DFT results

## monoclinic In₅As₃Se₃ (#8)
r²SCAN results
volume: 29.5 Å3/atom

## orthorhombic Dy₃MoO₇ (#20)
r²SCAN results
volume: 13.0 Å3/atom

## orthorhombic TaGa (#63)
r²SCAN results
net spin moment: 0.00 Bohr magnetons per atom

## tetragonal Sc₅SiS₄ (#87), N interstitial (Nᵢ)
r²SCAN results
binding energy E_b of one inserted N atom: 0.27 eV
V(host + one N atom) − V(host): 10.1 Å³
net cell magnetic moment change ΔM for one added N atom: 0.00 μB

## tetragonal TiTa₄N₅ (#87)
r²SCAN results
shear modulus G: 135 GPa
modulus of elasticity in tension: 357 GPa

## Sc4CoRu3 (I4/mmm)
r²SCAN results
incompressibility: 131 GPa

## hexagonal KGeP (#186)
r2SCAN+rVV10 results
incompressibility: 42 GPa

## monoclinic In₅As₃S₃ (#8), (010) face
r2SCAN+rVV10 results
surface formation energy: 0.64 J/m²

## cubic Sc₆Os₇Al₁₆ (#225), (111) face
r²SCAN results
r2SCAN molecular adsorption energy of CH₄: -0.18 eV

## Pd5SbSe (P4/mmm)
r²SCAN results
volume: 16.9 Å3/atom

## CsCd(NO3)Br2 (P63/mmc), (11-20) surface
r2SCAN+rVV10 results
semi-local DFT electron affinity (EA): 3.20 eV
semilocal IP: 7.01 eV

## baddeleyite-type TaON, Zn interstitial (Znᵢ)
the study of a defect (r2SCAN, against HSE06's band edges, with one trapped carrier's self-interaction removed) results
defect formation enthalpy at mid-gap E_F under the growth conditions most favourable to the defect: 1.89 eV
interstitial E_f at E_F = E_g/2 (elemental chemical potential): 1.89 eV

## rhombohedral BiNi₂ScO₆ (#146)
r2SCAN+U results
volume: 11.4 Å3/atom

## orthorhombic Ca₃PdP₂ (#62), (102) face
r²SCAN results
surface formation energy: 0.92 J/m²

## Te5O4F22 (I41/a), (001) surface
r2SCAN+rVV10 results
ionisation energy: 10.33 eV

## triclinic Zr₇SiO₁₆ (#1)
r²SCAN results
calculated energy gap: 4.52 eV

## Mg2GeO4 (Fd-3m), atoms: as cut
G0W0@r2SCAN results
calculated G₀W₀ quasiparticle band gap: 6.56 eV
experiment: Mg2GeO4 (spinel, Fd-3m): optical gap = 5.1 eV (film, spectroscopic ellipsometry)

## SmNbN2 (Pnma)
r²SCAN results
shear modulus G: 129 GPa
modulus of elasticity in tension: 325 GPa

## orthorhombic TiGeSi (#63), (131) face
r²SCAN results
remark: on (131), O next to Ti, H to Si and Ti
r2SCAN H₂O* dissociation barrier: 0.63 eV
DFT-r2SCAN transition-state energy for bond cleavage in H₂O: -0.245 eV

## SrZnBi2 (I4/mmm)
r2SCAN+rVV10 results
mass per unit volume: 8.08 g/cc
ΔE vs. competing phases: 18 meV atom⁻¹
cohesive energy (E_coh): 2.71 eV atom⁻¹
density of states at the Fermi energy: 0.16 per eV per atom

## orthorhombic Rh₃SnBi₂ (#63)
r²SCAN results
E_form: -0.28 eV atom⁻¹

## hexagonal ZrAuCd (#194)
r²SCAN results
mass per unit volume: 11.17 g/cc
ΔE vs. competing phases: -46 meV atom⁻¹
cohesive energy (E_coh): 3.87 eV atom⁻¹
density of states at the Fermi energy: 0.49 per eV per atom

## orthorhombic KBaPO₄ (#62)
r2SCAN+rVV10 results
incompressibility: 66 GPa

## monoclinic LuWO₄ (#13)
r2SCANh results
E_form: -2.92 eV atom⁻¹

## tetragonal Ag₂CdSiS₄ (#82)
r2SCAN+rVV10 results
E_form: -0.56 eV atom⁻¹

## Mg2CdSeS2 (Cmc21), Cu on Mg's site
the study of a defect (r2SCAN+rVV10, against HSE06's band edges) results
defect formation enthalpy at mid-gap E_F under the growth conditions most favourable to the defect: 0.58 eV

## sulvanite Cu₃NbS₄ (#215)
HSE06+D3 results
calculated energy gap: 2.64 eV

## rhombohedral Bi₂Sn₃Te₆ (#166)
r2SCAN+rVV10 results
E_form: -0.28 eV atom⁻¹

## yttrium gallium garnet (Y₃Ga₅O₁₂)
GGA-PBEsol results
E_form: -2.64 eV atom⁻¹

## Hf2Ni4Cu3 (C2/m)
r²SCAN results
mass per unit volume: 11.19 g/cc
ΔE vs. competing phases: 39 meV atom⁻¹
cohesive energy (E_coh): 5.10 eV atom⁻¹
density of states at the Fermi energy: 0.56 per eV per atom

## MoRu7 (P-6m2), interstitial B
MS2 results
binding energy E_b of one inserted B atom: -0.66 eV
V(host + one B atom) − V(host): 8.3 Å³
net cell magnetic moment change ΔM for one added B atom: 0.00 μB

## HgInPTe (R3m)
r2SCAN+rVV10 results
net spin moment: 0.00 Bohr magnetons per atom